DFT results

PET-MAD-S 1.6 (machine-learned potential) run on InAl2Ca2 in No. 71 finished: Voigt–Reuss–Hill shear modulus = 23.46 GPa, VRH Young's modulus = 59.57 GPa, Poisson's ratio from the Hill-averaged bulk and shear moduli = 0.270, aggregate compressional wave velocity VP = 4.833 km s⁻¹, shear sound speed (polycrystalline) = 2.715 km s⁻¹, elastic Debye temperature θD = 303.7 K